crystal & symmetry & case & functional & remark & result \\
\hline
monoclinic La3Mg7Sn4 & C2/m, no. 12 & (112)-oriented surface & r2SCAN meta-GGA & - & WF 3.63 eV \\
trigonal Sc2Hf3N4 & P-3m1, no. 164 & - & r2SCAN meta-GGA & - & volume 12.8 Å³ per atom \\
trigonal TmCuO2 & P3m1, no. 156 & - & DD-r²SCANH & 4f levels left out & calculated band gap 3.02 eV \\
tetragonal AgHg2InTe4 & I-42m, no. 121 & temperature: 300, mass of: Hg, mass: 112.4 & Boltzmann equation in r²SCAN, with Hg's mass set to 112.4 & without scattering by electrons & orientation-averaged phonon thermal conductivity at 300 K from the Boltzmann transport equation using r²SCAN and a modified mass for one element 1.12 W/(m·K); largest principal value of the r2SCAN BTE lattice thermal conductivity tensor at 300 K with the mass of one element artificially altered 1.18 W/(m·K); minimum over directions of the lattice thermal conductivity κl at 300 K from r2SCAN Boltzmann transport with mass substitution on one element 1.09 W/(m·K); κ_lat anisotropy ratio (max/min) at 300 K from the r2SCAN phonon BTE with mass substitution on a single element 1.09; isotopically pure average lattice thermal conductivity at 300 K (r2SCAN, BTE, one element's mass changed) 1.12 W/(m·K); a-axis lattice thermal conductivity κ_lat at 300 K with mass substitution on one element (r2SCAN, phonon BTE) 1.09 W/(m·K) \\
Cs2NaAsBr6 & Fm-3m & (111) surface & r²SCAN+rVV10 & - & surface energy per unit area 0.25 J/m2 \\
tetragonal CaMg3SiN4 & I41/a, no. 88 & - & Slack's formula on r²SCAN's elastic constants & - & κL (Slack, 300 K) 5.1 W/(m·K) \\
hexagonal LiHg3 & P63/mmc, no. 194 & - & r²SCAN, for the best-conducting or the mean polarisation & - & lowest plasmon energy (best-conducting or mean polarization) 7.88 eV \\
hexagonal CaAu2Zn3 & P6/mmm, no. 191 & - & r2SCAN meta-GGA & - & calculated density 9.52 g/cc; energy above the lowest-energy combination of other phases 5 meV atom⁻¹; energy of cohesion 2.70 eV per atom; total density of states (TDOS) at EF 0.36 per eV per atom \\
tetragonal AgHg2BSe4 & I-4, no. 82 & - & r2SCAN meta-GGA & - & e-ph coupling parameter for 0.1 doped holes per atom using the r²SCAN functional 0.69; ω_log (r2SCAN, 0.1 holes/atom) 7.1 meV; anisotropic Tc at a doping of 0.1 holes per atom (r2SCAN) 2.5 K; superconducting Tc at 0.1 holes/atom (r2SCAN) 2.2 K \\
orthorhombic Pb4BiFeTi4O15 & Cmm2, no. 35 & - & r²SCAN+U & - & formation energy from the elements -2.34 eV per atom \\
Fe5GeB2 & I4/mcm & - & r2SCAN meta-GGA & - & formation energy from the elements -0.16 eV per atom \\
hexagonal ScMn6Sn6 & P6/mmm, no. 191 & (10-10)-oriented surface & r2SCAN meta-GGA & - & surface energy per unit area 0.94 J/m2 \\
rhombohedral Sc2Cu17 & R-3m, no. 166 & - & r²SCAN, quasi-harmonic to first order & - & mean linear thermal expansion coefficient at 300 K from r2SCAN 14.6 ×10⁻⁶ K⁻¹; r2SCAN average linear TEC in the range 300–1000 K 15.3 ×10⁻⁶ K⁻¹; r2SCAN-calculated mean Grüneisen constant at 300 K 1.96; thermal pressure coefficient αK_T at 300 K calculated with r²SCAN 6.00 MPa/K \\
PbGeO3 & R-3 & (0001) surface & r2SCAN meta-GGA & - & surface energy per unit area 0.36 J/m2 \\
cubic Ti3GeO8 & P-43m, no. 215 & - & r2SCAN meta-GGA & - & volume 9.3 Å³ per atom \\
orthorhombic Ba3Al2Ge3 & Cmcm, no. 63 & - & r²SCAN+rVV10 & - & compression modulus 35 GPa \\
β-TaON & - & (112)-oriented surface & r²SCAN+rVV10 & - & surface energy per unit area 2.00 J/m2 \\
triclinic Pr2SiO4(CN2) & P-1, no. 2 & - & r²SCANh & - & formation energy from the elements -2.57 eV per atom \\
chalcopyrite BeSnAs2 & - & - & r²SCANh & - & calculated smallest direct gap 1.66 eV; calculated Eg (with SOC) 1.33 eV; calculated density 5.21 g/cc; energy above the lowest-energy combination of other phases -75 meV atom⁻¹ \\
orthorhombic Sr4Ag3Mn2O4S4 & Ibam, no. 72 & (001)-oriented surface & r2SCAN meta-GGA & - & surface energy per unit area 0.69 J/m2 \\
tetragonal Ta5Mo3 & P4/mmm, no. 123 & - & r2SCAN meta-GGA & - & calculated density 14.60 g/cc; energy above the lowest-energy combination of other phases -1 meV atom⁻¹; energy of cohesion 7.21 eV per atom; total density of states (TDOS) at EF 0.88 per eV per atom \\
orthorhombic AuSbSe & Pca21, no. 29 & - & r²SCAN+rVV10 & - & net magnetic moment μ 0.00 μB per atom \\
orthorhombic Ti2Se & Pnnm, no. 58 & - & r²SCAN+rVV10 & - & compression modulus 142 GPa \\
rhombohedral Y2(CN2)3 & R-3c, no. 167 & - & r²SCAN, averaged at 300 K, over all directions & - & average effective mass of holes 2.92 m0 \\
trigonal BaGeTeO6 & P312, no. 149 & (10-11)-oriented surface & r2SCAN meta-GGA & may be polar & surface energy per unit area 0.90 J/m2 \\
monoclinic K2Sr(SO4)2 & C2, no. 5 & - & HISS & - & calculated HISS band gap 9.00 eV; calculated difference between the lowest direct and fundamental band gaps (E_dir − Eg) in HISS 0.00 eV \\
cubic Mg3HgS4 & P-43m, no. 215 & - & HSE06, with r²SCAN's spin-orbit correction & - & calculated bandgap of the photodiode absorber 2.97 eV \\
tetragonal Ba3IrO7 & P4/mbm, no. 127 & (201)-oriented surface & r2SCAN meta-GGA & - & WF 5.06 eV \\
PaAs & Fm-3m & - & r²SCAN, for the best-conducting or the mean polarisation & above a zero of ε1 at 0.60 eV that is too damped to count & lowest plasmon energy (best-conducting or mean polarization) 13.05 eV \\
MAX-phase Ta2GaC & - & - & Eliashberg theory (on r²SCAN's linear response, with PBEsol's spin-orbit correction) & - & r2SCAN λ⟨ω²⟩ with spin-orbit correction where applied 510 meV²; α²F-weighted log-average phonon energy from r2SCAN, including any correction for SOC 18.6 meV \\
orthorhombic SrCaPb & Pnma, no. 62 & - & HSE06 hybrid DFT & - & calculated smallest direct gap 0.65 eV \\
LiVF5 & C2/c & - & HSE06 hybrid DFT & - & calculated band gap 3.19 eV \\